Computed values

With r2SCAN with HSE06 band edges, we obtain for a Nb_Si center in zinc blende Ge₀.₅Si₀.₅ (remark: unreliable, as a larger cell changes the relaxation energy greatly) an average phonon energy ⟨ħω⟩ for electron trapping at a defect of charge 0 of 15 meV.
With hybrid DFT (HSE06), we obtain for a Rh_Si center in diamond cubic Si (No. 227) (remark: unreliable, as a larger cell changes the relaxation energy greatly) an average phonon energy ⟨ħω⟩ for electron trapping at a defect of charge +1 of 35 meV.
With DD-RSH-CAM, we obtain for a Sr_Ge center in diamond-cubic Ge (No. 227) (remark: an unsure finite-size correction; not converged with the cell's size; a charge may not be stable; unreliable, as a larger cell changes the relaxation energy greatly; this method missed its lab check on levels) an average phonon energy ⟨ħω⟩ for electron trapping at a defect of charge -1 of 15 meV.
With r2SCAN with HSE06 band edges, we obtain for Cu substituting for B in zinc-blende boron phosphide (remark: may be too deep; unreliable, as a larger cell changes the relaxation energy greatly; this method missed its lab check on levels) an average phonon energy ⟨ħω⟩ for electron trapping at a defect of charge +1 of 63 meV.
Calculations on a Sr_In center in cubic InAs (No. 216) with hybrid DFT (HSE06) (remark: unreliable, as a larger cell changes the relaxation energy greatly; this method missed its lab check on levels) yield a mean phonon energy ħω for hole capture at q = -1 of 11 meV.
With hybrid DFT (HSE06), we obtain for a Mnᵢ center in ZB GaAs (remark: a lower state may be missing; unreliable, as a larger cell changes the relaxation energy greatly; this method missed its lab check on levels) a mean phonon energy ħω for hole capture at q = +1 of 22 meV.
With r2SCAN with HSE06 band edges, we obtain for Y on Si's site in GeSi3 (P-4m2) (an ordered alloy, on the 2g site with 2 Si + 2 Ge neighbours at a mean 2.38 Å) (remark: a charge may not be stable; unreliable, as a larger cell changes the relaxation energy greatly; this method missed its lab check on levels) an average phonon energy ⟨ħω⟩ for electron trapping at a defect of charge 0 of 15 meV.
With DD-RSH-CAM, we obtain for a C_In center in zinc blende InP (No. 216) (remark: unreliable, as a larger cell changes the relaxation energy greatly; this method missed its lab check on levels) a mean phonon energy ħω for hole capture at q = 0 of 19 meV.
Calculations on interstitial Ta in alpha-SnO (P4/nmm) with DD-RSH-CAM (remark: an unsure finite-size correction; a lower state may be missing; a charge may not be stable; unreliable, as a larger cell changes the relaxation energy greatly; this method missed its lab check on levels) yield a mean phonon energy ħω for hole capture at q = +1 of 44 meV.
Calculations on a Ni_Al center in cubic AlSb with hybrid DFT (HSE06) (remark: may be too deep; unreliable, as a larger cell changes the relaxation energy greatly; this method missed its lab check on levels) yield a mean phonon energy ħω for hole capture at q = -2 of 26 meV.
With hybrid DFT (HSE06), we obtain for an As_Se center in wurtzite CdSe (No. 186) (remark: unreliable, as a larger cell changes the relaxation energy greatly; not checked against measurements) an average phonon energy ⟨ħω⟩ for electron trapping at a defect of charge 0 of 19 meV.